Relaxed structures from a DFT study of the etch step (*Si)2(*SiH)SiF + HF(g) + H2O(g) → (*Si)(*SiH)SiF2 + *SiH + H2O(g) (HF breaking the Si-Si back bond, with H2O as the proton's relay; doped with P; P in place of a subsurface Si, two bonds from the site) on Si(100)-(2×1), with one H on each dimer atom

They can include metastable forms, forms that only their symmetry keeps from distorting, and reference structures, such as a clean host or a free molecule. Many lattices were held, and may come from another functional. Learned potentials proposed many of the starting structures, and made any amorphous part.

A slab (2 F, 26 H, 1 O, 1 P and 55 Si atoms, net moment 1 μB), relaxed in r2SCAN+rVV10 with the first 32 atoms held:
85
Lattice="10.8715 0 0 0 10.8715 0 0 0 25" pbc="T T F"
H 0.806 0.806 6.005
H 6.239 0.804 6
H 1.912 1.912 6.005
H 7.35 1.914 6
H 3.524 3.524 6.005
H 8.957 3.522 6
H 4.63 4.63 6.005
H 10.068 4.632 6
H 0.804 6.239 6
H 6.242 6.242 6.005
H 7.348 7.348 6.005
H 1.914 7.35 6
H 3.522 8.957 6
H 8.959 8.959 6.005
H 4.632 10.068 6
H 10.066 10.066 6.005
Si 0 0 6.928
Si 5.436 0 6.928
Si 2.718 2.718 6.928
Si 8.154 2.718 6.928
Si 0 5.436 6.928
Si 5.436 5.436 6.928
Si 2.718 8.154 6.928
Si 8.154 8.154 6.928
Si 4.077 1.359 8.287
Si 9.513 1.359 8.287
Si 1.359 4.077 8.287
Si 6.795 4.077 8.287
Si 4.077 6.795 8.287
Si 9.513 6.795 8.287
Si 1.359 9.513 8.287
Si 6.795 9.513 8.287
Si 8.133 0.017 9.633
Si 5.468 2.694 9.641
Si 10.855 2.743 9.634
Si 8.182 5.402 9.64
Si 2.692 5.471 9.646
Si 0.019 8.131 9.64
Si 5.399 8.175 9.639
Si 2.734 10.856 9.635
Si 1.36 1.369 10.906
Si 4.067 4.068 10.904
Si 6.806 6.803 10.895
Si 9.507 9.509 10.905
Si 6.797 1.347 11.056
Si 9.54 4.09 11.062
Si 1.346 6.792 11.073
Si 4.059 9.508 11.052
P 5.442 5.432 12.144
Si 10.865 0.01 12.206
Si 2.718 2.723 12.239
Si 8.153 8.149 12.226
Si 8.172 2.723 12.407
Si 2.702 8.154 12.446
Si 5.427 10.85 12.432
Si 0.009 5.44 12.494
Si 6.72 4.165 13.588
Si 4.167 6.677 13.603
Si 9.581 1.299 13.687
Si 4.008 1.395 13.673
Si 1.441 4 13.741
Si 9.443 6.889 13.718
Si 6.86 9.449 13.681
Si 1.252 9.585 13.701
Si 4.987 3.176 14.813
Si 7.633 5.931 14.849
Si 5.945 7.62 14.826
Si 2.203 0.502 14.887
Si 0.5 2.199 14.923
Si 3.312 4.865 14.852
Si 10.311 8.71 14.926
Si 8.624 10.404 14.893
F 1.353 6.704 15.338
H 1.83 7.233 16.014
H 5.469 2.865 16.19
H 7.924 5.451 16.232
H 5.479 7.934 16.218
H 2.6 0.114 16.286
H 0.129 2.557 16.323
H 8.225 10.795 16.279
F 3.219 5.287 16.418
H 10.62 8.429 16.356
H 2.665 9.027 16.688
H 3.551 7.783 16.946
O 2.635 8.094 16.945

A slab (2 F, 26 H, 1 O, 1 P and 55 Si atoms, net moment 1 μB), relaxed in r2SCAN+rVV10 with the first 32 atoms held:
85
Lattice="10.8715 0 0 0 10.8715 0 0 0 25" pbc="T T F"
H 0.806 0.806 6.005
H 6.239 0.804 6
H 1.912 1.912 6.005
H 7.35 1.914 6
H 3.524 3.524 6.005
H 8.957 3.522 6
H 4.63 4.63 6.005
H 10.068 4.632 6
H 0.804 6.239 6
H 6.242 6.242 6.005
H 7.348 7.348 6.005
H 1.914 7.35 6
H 3.522 8.957 6
H 8.959 8.959 6.005
H 4.632 10.068 6
H 10.066 10.066 6.005
Si 0 0 6.928
Si 5.436 0 6.928
Si 2.718 2.718 6.928
Si 8.154 2.718 6.928
Si 0 5.436 6.928
Si 5.436 5.436 6.928
Si 2.718 8.154 6.928
Si 8.154 8.154 6.928
Si 4.077 1.359 8.287
Si 9.513 1.359 8.287
Si 1.359 4.077 8.287
Si 6.795 4.077 8.287
Si 4.077 6.795 8.287
Si 9.513 6.795 8.287
Si 1.359 9.513 8.287
Si 6.795 9.513 8.287
Si 8.125 0.021 9.633
Si 5.458 2.702 9.641
Si 10.86 2.744 9.644
Si 0.018 8.124 9.637
Si 5.416 8.159 9.639
Si 2.733 10.869 9.636
Si 8.191 5.398 9.653
Si 2.693 5.467 9.651
Si 1.376 1.393 10.938
Si 4.094 4.095 10.929
Si 6.767 6.741 10.927
Si 9.49 9.494 10.898
Si 4.08 9.523 11.031
Si 6.787 1.357 11.062
Si 9.56 4.09 11.101
Si 1.352 6.799 11.084
Si 10.833 0.02 12.197
P 5.35 5.482 12.232
Si 8.139 8.118 12.234
Si 2.741 2.758 12.297
Si 8.134 2.746 12.428
Si 2.707 8.207 12.408
Si 5.434 10.847 12.446
Si 0.042 5.45 12.555
Si 6.662 4.212 13.596
Si 9.526 1.284 13.678
Si 4.009 1.376 13.714
Si 6.841 9.407 13.698
Si 1.251 9.6 13.659
Si 1.478 4.014 13.849
Si 9.427 6.87 13.756
Si 3.834 6.908 13.991
Si 2.172 0.482 14.915
Si 0.444 2.163 14.902
Si 5.098 3.067 14.921
Si 7.572 5.96 14.889
Si 5.865 7.653 14.933
Si 10.352 8.689 14.921
Si 8.623 10.362 14.903
H 2.799 7.133 15.077
Si 3.139 4.214 15.567
H 5.785 2.578 16.153
H 2.533 0.082 16.305
H 0.009 2.478 16.294
H 7.874 5.463 16.262
H 10.752 8.368 16.321
H 8.242 10.753 16.293
O 0.402 5.474 16.429
H 5.629 8.056 16.35
F 3.373 5.443 16.579
F 2.565 3.16 16.669
H 1.068 6.06 16.808
H 0.388 4.709 17.017

A slab (2 F, 26 H, 1 O, 1 P and 55 Si atoms, net moment 1 μB), relaxed in r2SCAN+rVV10 with the first 32 atoms held:
85
Lattice="10.8715 0 0 0 10.8715 0 0 0 25" pbc="T T F"
H 0.806 0.806 6.005
H 6.239 0.804 6
H 1.912 1.912 6.005
H 7.35 1.914 6
H 3.524 3.524 6.005
H 8.957 3.522 6
H 4.63 4.63 6.005
H 10.068 4.632 6
H 0.804 6.239 6
H 6.242 6.242 6.005
H 7.348 7.348 6.005
H 1.914 7.35 6
H 3.522 8.957 6
H 8.959 8.959 6.005
H 4.632 10.068 6
H 10.066 10.066 6.005
Si 0 0 6.928
Si 5.436 0 6.928
Si 2.718 2.718 6.928
Si 8.154 2.718 6.928
Si 0 5.436 6.928
Si 5.436 5.436 6.928
Si 2.718 8.154 6.928
Si 8.154 8.154 6.928
Si 4.077 1.359 8.287
Si 9.513 1.359 8.287
Si 1.359 4.077 8.287
Si 6.795 4.077 8.287
Si 4.077 6.795 8.287
Si 9.513 6.795 8.287
Si 1.359 9.513 8.287
Si 6.795 9.513 8.287
Si 8.133 0.017 9.633
Si 5.47 2.694 9.643
Si 10.855 2.738 9.633
Si 8.175 5.402 9.641
Si 2.695 5.471 9.64
Si 0.02 8.133 9.634
Si 5.401 8.176 9.64
Si 2.738 10.853 9.636
Si 1.359 1.36 10.903
Si 4.072 4.075 10.902
Si 6.799 6.8 10.902
Si 9.51 9.511 10.898
Si 6.794 1.342 11.059
Si 9.523 4.075 11.053
Si 1.357 6.803 11.058
Si 4.073 9.517 11.058
Si 2.728 2.715 12.222
P 5.422 5.444 12.161
Si 8.156 8.154 12.217
Si 0.001 10.866 12.208
Si 8.16 2.71 12.419
Si 0.003 5.441 12.444
Si 2.714 8.162 12.441
Si 5.435 10.856 12.457
Si 6.707 4.169 13.591
Si 4.172 6.716 13.645
Si 9.584 1.284 13.689
Si 3.995 1.402 13.693
Si 1.413 3.997 13.683
Si 9.453 6.872 13.686
Si 6.874 9.435 13.697
Si 1.288 9.595 13.704
Si 4.955 3.206 14.824
Si 3.259 4.881 14.801
Si 7.647 5.929 14.833
Si 2.198 0.511 14.92
Si 0.5 2.208 14.9
Si 5.967 7.619 14.871
Si 10.359 8.675 14.892
Si 8.657 10.37 14.904
F 2.935 8.28 15.795
H 5.409 2.93 16.219
H 7.96 5.435 16.207
H 2.566 0.168 16.323
H 0.122 2.608 16.289
H 5.561 7.916 16.27
H 10.71 8.293 16.298
H 8.282 10.741 16.301
F 2.908 5.289 16.35
H 2.593 7.977 16.66
H 2.168 6.424 17.673
O 2.036 7.353 17.916
H 1.082 7.492 17.915

A slab (2 F, 26 H, 1 O, 1 P and 55 Si atoms, net moment 1 μB), relaxed in r2SCAN+rVV10 with the first 32 atoms held:
85
Lattice="10.8715 0 0 0 10.8715 0 0 0 25" pbc="T T F"
H 0.806 0.806 6.005
H 6.239 0.804 6
H 1.912 1.912 6.005
H 7.35 1.914 6
H 3.524 3.524 6.005
H 8.957 3.522 6
H 4.63 4.63 6.005
H 10.068 4.632 6
H 0.804 6.239 6
H 6.242 6.242 6.005
H 7.348 7.348 6.005
H 1.914 7.35 6
H 3.522 8.957 6
H 8.959 8.959 6.005
H 4.632 10.068 6
H 10.066 10.066 6.005
Si 0 0 6.928
Si 5.436 0 6.928
Si 2.718 2.718 6.928
Si 8.154 2.718 6.928
Si 0 5.436 6.928
Si 5.436 5.436 6.928
Si 2.718 8.154 6.928
Si 8.154 8.154 6.928
Si 4.077 1.359 8.287
Si 9.513 1.359 8.287
Si 1.359 4.077 8.287
Si 6.795 4.077 8.287
Si 4.077 6.795 8.287
Si 9.513 6.795 8.287
Si 1.359 9.513 8.287
Si 6.795 9.513 8.287
Si 8.13 0.019 9.634
Si 5.469 2.692 9.642
Si 10.857 2.737 9.636
Si 8.181 5.4 9.638
Si 2.694 5.468 9.641
Si 0.018 8.131 9.633
Si 5.401 8.18 9.64
Si 2.737 10.859 9.636
Si 1.365 1.367 10.912
Si 4.065 4.065 10.903
Si 6.808 6.804 10.89
Si 9.509 9.509 10.895
Si 6.792 1.345 11.062
Si 9.523 4.072 11.058
Si 1.347 6.792 11.058
Si 4.076 9.53 11.059
P 5.443 5.43 12.132
Si 2.727 2.718 12.249
Si 8.155 8.156 12.217
Si -0.001 10.867 12.201
Si 8.158 2.71 12.424
Si 2.709 8.165 12.416
Si 5.431 0.002 12.472
Si 10.87 5.431 12.46
Si 6.695 4.165 13.596
Si 4.181 6.707 13.569
Si 9.585 1.277 13.687
Si 3.999 1.419 13.732
Si 1.411 3.995 13.72
Si 9.445 6.874 13.691
Si 6.876 9.443 13.696
Si 1.287 9.59 13.689
Si 3.262 4.93 14.799
Si 7.629 5.934 14.833
Si 5.939 7.625 14.838
Si 2.203 0.486 14.937
Si 0.498 2.18 14.917
Si 4.947 3.238 14.869
Si 10.371 8.663 14.901
Si 8.668 10.362 14.908
H 5.46 2.973 16.24
H 7.939 5.452 16.212
H 5.448 7.927 16.214
H 2.566 0.058 16.314
H 0.064 2.554 16.296
F 2.912 5.568 16.268
H 10.75 8.276 16.294
H 8.29 10.741 16.302
F 2.82 2.683 17.1
H 2.237 3.283 17.587
H 1.688 5.138 17.663
H 0.432 4.301 17.974
O 1.361 4.407 18.208

A slab (2 F, 26 H, 1 O, 1 P and 55 Si atoms, net moment 1 μB), relaxed in r2SCAN+rVV10 with the first 32 atoms held:
85
Lattice="10.8715 0 0 0 10.8715 0 0 0 25" pbc="T T F"
H 0.806 0.806 6.005
H 6.239 0.804 6
H 1.912 1.912 6.005
H 7.35 1.914 6
H 3.524 3.524 6.005
H 8.957 3.522 6
H 4.63 4.63 6.005
H 10.068 4.632 6
H 0.804 6.239 6
H 6.242 6.242 6.005
H 7.348 7.348 6.005
H 1.914 7.35 6
H 3.522 8.957 6
H 8.959 8.959 6.005
H 4.632 10.068 6
H 10.066 10.066 6.005
Si 0 0 6.928
Si 5.436 0 6.928
Si 2.718 2.718 6.928
Si 8.154 2.718 6.928
Si 0 5.436 6.928
Si 5.436 5.436 6.928
Si 2.718 8.154 6.928
Si 8.154 8.154 6.928
Si 4.077 1.359 8.287
Si 9.513 1.359 8.287
Si 1.359 4.077 8.287
Si 6.795 4.077 8.287
Si 4.077 6.795 8.287
Si 9.513 6.795 8.287
Si 1.359 9.513 8.287
Si 6.795 9.513 8.287
Si 8.133 0.017 9.632
Si 5.469 2.695 9.642
Si 10.856 2.741 9.632
Si 8.18 5.402 9.64
Si 2.694 5.47 9.644
Si 0.019 8.132 9.637
Si 5.4 8.174 9.638
Si 2.734 10.856 9.635
Si 1.362 1.37 10.905
Si 4.067 4.068 10.906
Si 6.804 6.802 10.895
Si 9.507 9.508 10.901
Si 6.797 1.348 11.055
Si 9.539 4.088 11.057
Si 1.347 6.792 11.066
Si 4.062 9.508 11.051
P 5.437 5.435 12.148
Si 10.867 0.006 12.201
Si 2.715 2.727 12.241
Si 8.159 8.144 12.222
Si 8.173 2.724 12.405
Si 2.703 8.152 12.44
Si 5.428 10.85 12.432
Si 0.007 5.442 12.485
Si 6.727 4.173 13.584
Si 4.167 6.688 13.616
Si 9.587 1.303 13.679
Si 4 1.388 13.673
Si 1.427 4.004 13.742
Si 9.446 6.881 13.718
Si 6.859 9.441 13.674
Si 1.261 9.586 13.695
Si 4.997 3.166 14.799
Si 3.32 4.843 14.825
Si 5.945 7.625 14.841
Si 2.199 0.498 14.899
Si 0.499 2.201 14.924
Si 7.636 5.935 14.856
Si 10.305 8.72 14.9
Si 8.62 10.411 14.876
F 0.429 5.86 16.116
H 5.456 2.884 16.191
H 7.93 5.45 16.234
H 5.472 7.943 16.224
H 2.583 0.102 16.294
H 0.118 2.559 16.321
H 1.063 6.553 16.288
H 10.617 8.434 16.329
H 8.24 10.785 16.271
F 3.17 5.252 16.397
O 2.26 7.675 16.392
H 2.128 8.557 16.757
H 2.993 7.264 16.868

A slab (2 F, 26 H, 1 O, 1 P and 55 Si atoms, net moment 1 μB), relaxed in r2SCAN+rVV10 with the first 32 atoms held:
85
Lattice="10.8715 0 0 0 10.8715 0 0 0 25" pbc="T T F"
H 0.806 0.806 6.005
H 6.239 0.804 6
H 1.912 1.912 6.005
H 7.35 1.914 6
H 3.524 3.524 6.005
H 8.957 3.522 6
H 4.63 4.63 6.005
H 10.068 4.632 6
H 0.804 6.239 6
H 6.242 6.242 6.005
H 7.348 7.348 6.005
H 1.914 7.35 6
H 3.522 8.957 6
H 8.959 8.959 6.005
H 4.632 10.068 6
H 10.066 10.066 6.005
Si 0 0 6.928
Si 5.436 0 6.928
Si 2.718 2.718 6.928
Si 8.154 2.718 6.928
Si 0 5.436 6.928
Si 5.436 5.436 6.928
Si 2.718 8.154 6.928
Si 8.154 8.154 6.928
Si 4.077 1.359 8.287
Si 9.513 1.359 8.287
Si 1.359 4.077 8.287
Si 6.795 4.077 8.287
Si 4.077 6.795 8.287
Si 9.513 6.795 8.287
Si 1.359 9.513 8.287
Si 6.795 9.513 8.287
Si 8.131 0.019 9.633
Si 5.469 2.692 9.642
Si 10.857 2.738 9.636
Si 8.181 5.4 9.638
Si 2.693 5.468 9.641
Si 0.018 8.131 9.633
Si 5.401 8.18 9.64
Si 2.737 10.858 9.636
Si 1.365 1.367 10.911
Si 4.066 4.065 10.902
Si 6.808 6.805 10.89
Si 9.509 9.51 10.895
Si 6.793 1.346 11.062
Si 9.523 4.072 11.058
Si 1.347 6.792 11.058
Si 4.076 9.529 11.058
P 5.442 5.431 12.131
Si 2.728 2.717 12.247
Si 8.156 8.155 12.217
Si 10.869 10.869 12.201
Si 8.16 2.71 12.425
Si 2.708 8.164 12.416
Si 5.432 0.001 12.469
Si 10.87 5.431 12.461
Si 6.695 4.165 13.594
Si 4.179 6.706 13.57
Si 9.587 1.28 13.69
Si 3.999 1.417 13.729
Si 1.412 3.993 13.718
Si 9.445 6.873 13.693
Si 6.877 9.444 13.694
Si 1.285 9.591 13.686
Si 3.262 4.926 14.798
Si 7.626 5.935 14.832
Si 5.938 7.627 14.836
Si 2.204 0.484 14.934
Si 0.502 2.182 14.921
Si 4.949 3.235 14.867
Si 10.37 8.664 14.901
Si 8.667 10.363 14.906
H 5.467 2.971 16.236
H 7.93 5.451 16.212
H 5.45 7.932 16.211
H 2.569 0.048 16.307
H 0.077 2.566 16.3
F 2.912 5.553 16.272
H 10.75 8.281 16.294
H 8.288 10.74 16.3
F 2.861 2.621 17.084
H 2.347 3.229 17.635
H 1.878 5.089 17.788
H 0.636 4.297 18.237
O 1.589 4.366 18.365

A slab (2 F, 24 H, 1 P and 55 Si atoms, net moment 1 μB), relaxed in r2SCAN+rVV10 with the first 32 atoms held:
82
Lattice="10.8715 0 0 0 10.8715 0 0 0 25" pbc="T T F"
H 0.806 0.806 6.005
H 6.239 0.804 6
H 1.912 1.912 6.005
H 7.35 1.914 6
H 3.524 3.524 6.005
H 8.957 3.522 6
H 4.63 4.63 6.005
H 10.068 4.632 6
H 0.804 6.239 6
H 6.242 6.242 6.005
H 7.348 7.348 6.005
H 1.914 7.35 6
H 3.522 8.957 6
H 8.959 8.959 6.005
H 4.632 10.068 6
H 10.066 10.066 6.005
Si 0 0 6.928
Si 5.436 0 6.928
Si 2.718 2.718 6.928
Si 8.154 2.718 6.928
Si 0 5.436 6.928
Si 5.436 5.436 6.928
Si 2.718 8.154 6.928
Si 8.154 8.154 6.928
Si 4.077 1.359 8.287
Si 9.513 1.359 8.287
Si 1.359 4.077 8.287
Si 6.795 4.077 8.287
Si 4.077 6.795 8.287
Si 9.513 6.795 8.287
Si 1.359 9.513 8.287
Si 6.795 9.513 8.287
Si 8.134 0.022 9.632
Si 5.471 2.705 9.641
Si 10.856 2.734 9.626
Si 8.149 5.413 9.632
Si 2.697 5.474 9.641
Si 0.031 8.134 9.631
Si 5.399 8.172 9.649
Si 2.747 10.832 9.639
Si 1.37 1.35 10.885
Si 4.08 4.089 10.906
Si 6.785 6.8 10.927
Si 9.525 9.517 10.883
Si 9.491 4.071 11.009
Si 6.795 1.358 11.054
Si 1.358 6.798 11.065
Si 4.071 9.493 11.087
Si 2.731 2.712 12.183
P 5.416 5.436 12.217
Si 8.17 8.169 12.194
Si 0.014 10.87 12.201
Si 5.432 0.012 12.444
Si 8.172 2.717 12.417
Si 10.809 5.442 12.38
Si 2.717 8.123 12.498
Si 1.321 3.956 13.544
Si 6.742 4.175 13.626
Si 6.926 9.504 13.645
Si 9.613 1.299 13.684
Si 3.985 1.433 13.678
Si 4.23 6.724 13.749
Si 9.454 6.89 13.669
Si 1.288 9.596 13.708
H 2.279 4.887 14.208
Si 6.043 7.737 14.847
Si 2.205 0.524 14.915
Si 0.513 2.233 14.909
Si 5.076 3.098 14.896
Si 7.666 5.977 14.854
Si 10.368 8.67 14.906
Si 8.689 10.392 14.897
Si 3.968 5.098 15.514
H 5.722 2.593 16.144
H 8.002 5.513 16.228
H 5.599 8.114 16.216
H 2.599 0.159 16.307
H 0.129 2.66 16.284
H 10.733 8.277 16.298
H 8.281 10.762 16.284
F 2.631 5.086 16.394
F 5.013 5.598 16.641

A slab (2 F, 24 H, 1 P and 55 Si atoms, net moment 1 μB), relaxed in r2SCAN+rVV10 with the first 32 atoms held:
82
Lattice="10.8715 0 0 0 10.8715 0 0 0 25" pbc="T T F"
H 0.806 0.806 6.006
H 6.239 0.804 6
H 1.912 1.912 6.006
H 7.35 1.914 6
H 3.524 3.524 6.006
H 8.957 3.522 6
H 4.63 4.63 6.006
H 10.068 4.632 6
H 0.804 6.239 6
H 6.242 6.242 6.006
H 7.348 7.348 6.006
H 1.914 7.35 6
H 3.522 8.957 6
H 8.959 8.959 6.006
H 4.632 10.068 6
H 10.066 10.066 6.006
Si 0 0 6.928
Si 5.436 0 6.928
Si 2.718 2.718 6.928
Si 8.154 2.718 6.928
Si 0 5.436 6.928
Si 5.436 5.436 6.928
Si 2.718 8.154 6.928
Si 8.154 8.154 6.928
Si 4.077 1.359 8.287
Si 9.513 1.359 8.287
Si 1.359 4.077 8.287
Si 6.795 4.077 8.287
Si 4.077 6.795 8.287
Si 9.513 6.795 8.287
Si 1.359 9.513 8.287
Si 6.795 9.513 8.287
Si 2.724 0.011 9.631
Si 8.131 0.018 9.634
Si 5.46 2.692 9.642
Si 10.858 2.739 9.646
Si 8.202 5.39 9.642
Si 2.691 5.467 9.642
Si 0.018 8.122 9.633
Si 5.403 8.177 9.633
Si 1.367 1.386 10.94
Si 4.05 4.057 10.907
Si 6.823 6.8 10.873
Si 9.508 9.5 10.892
Si 4.075 9.551 11.018
Si 6.788 1.347 11.059
Si 9.545 4.074 11.092
Si 1.343 6.785 11.068
P 5.457 5.431 12.094
Si 8.157 8.141 12.217
Si 10.859 10.862 12.195
Si 2.724 2.739 12.298
Si 8.14 2.713 12.429
Si 2.696 8.217 12.365
Si 0.03 5.428 12.527
Si 5.431 10.854 12.452
Si 4.224 6.798 13.442
Si 6.671 4.181 13.596
Si 9.533 1.235 13.668
Si 3.999 1.382 13.72
Si 9.435 6.866 13.71
Si 6.851 9.41 13.69
Si 1.265 9.581 13.687
Si 1.407 3.949 13.835
H 3.367 5.704 13.993
Si 2.179 0.474 14.925
Si 0.415 2.116 14.918
Si 5.033 3.116 14.91
Si 7.611 5.93 14.852
Si 5.91 7.606 14.854
Si 10.354 8.658 14.915
Si 8.631 10.336 14.907
Si 3.043 4.258 15.551
H 5.716 2.661 16.158
H 7.907 5.441 16.229
H 5.382 7.926 16.208
H 2.551 0.078 16.313
H 10.869 2.46 16.305
F 3.167 5.663 16.313
H 10.74 8.285 16.307
H 8.254 10.733 16.295
F 2.56 3.307 16.761

A slab (2 F, 24 H, 1 P and 55 Si atoms, net moment 1 μB), relaxed in r2SCAN+rVV10 with the first 32 atoms held:
82
Lattice="10.8715 0 0 0 10.8715 0 0 0 25" pbc="T T F"
H 0.806 0.806 6.005
H 6.239 0.804 6
H 1.912 1.912 6.005
H 7.35 1.914 6
H 3.524 3.524 6.005
H 8.957 3.522 6
H 4.63 4.63 6.005
H 10.068 4.632 6
H 0.804 6.239 6
H 6.242 6.242 6.005
H 7.348 7.348 6.005
H 1.914 7.35 6
H 3.522 8.957 6
H 8.959 8.959 6.005
H 4.632 10.068 6
H 10.066 10.066 6.005
Si 0 0 6.928
Si 5.436 0 6.928
Si 2.718 2.718 6.928
Si 8.154 2.718 6.928
Si 0 5.436 6.928
Si 5.436 5.436 6.928
Si 2.718 8.154 6.928
Si 8.154 8.154 6.928
Si 4.077 1.359 8.287
Si 9.513 1.359 8.287
Si 1.359 4.077 8.287
Si 6.795 4.077 8.287
Si 4.077 6.795 8.287
Si 9.513 6.795 8.287
Si 1.359 9.513 8.287
Si 6.795 9.513 8.287
Si 2.732 -0.001 9.64
Si 8.124 0.022 9.632
Si 5.453 2.702 9.643
Si 10.859 2.744 9.644
Si 8.192 5.4 9.65
Si 0.018 8.123 9.637
Si 5.416 8.159 9.64
Si 2.693 5.466 9.652
Si 1.373 1.395 10.945
Si 4.095 4.1 10.936
Si 6.765 6.736 10.923
Si 9.489 9.495 10.896
Si 4.077 9.52 11.033
Si 6.783 1.357 11.064
Si 9.554 4.087 11.1
Si 1.356 6.801 11.085
Si 10.827 0.02 12.2
P 5.347 5.489 12.236
Si 8.13 8.123 12.224
Si 2.743 2.758 12.305
Si 8.128 2.744 12.431
Si 2.708 8.206 12.416
Si 5.43 10.844 12.449
Si 0.041 5.446 12.547
Si 6.656 4.212 13.595
Si 9.519 1.279 13.682
Si 4.005 1.372 13.721
Si 9.418 6.872 13.735
Si 6.839 9.405 13.701
Si 1.247 9.599 13.66
Si 1.468 4.004 13.857
Si 3.833 6.92 14.012
Si 2.163 0.479 14.921
Si 0.43 2.157 14.914
Si 5.097 3.064 14.924
Si 7.572 5.96 14.883
Si 5.869 7.656 14.944
Si 10.35 8.68 14.917
Si 8.62 10.355 14.908
H 2.817 7.152 15.108
Si 3.131 4.187 15.595
H 5.783 2.567 16.154
H 2.522 0.074 16.309
H -0.001 2.484 16.301
H 7.895 5.461 16.252
H 10.744 8.325 16.311
H 8.241 10.744 16.297
H 5.654 8.061 16.363
F 3.317 5.419 16.596
F 2.58 3.092 16.657
